Within PBE+U, BaEuSi4 [Pnma] is found to have a length of lattice vector a of 8.678 Å, a lattice constant b of 6.586 Å and a unit-cell edge length c of 11.25 Å.
Within PBE+U, FeLiRb$_2$F$_6$ [R$\bar{3}$m, no. 166] is found to have a largest local magnetic moment (spin contribution) of 4.420 μB.